crystal & symmetry & system & functional & result \\
\hline
macedonite (PbTiO₃) & - & lead-site calcium & r²SCAN & Bader charge of the Ca atom in charge state 0 1.63 e \\
HfZrO₄ & Cmmm, no. 65 & zirconium-site calcium & r²SCAN & Bader charge of the Ca atom in charge state 0 1.57 e; Bader charge of the Ca atom in charge state -2 1.58 e \\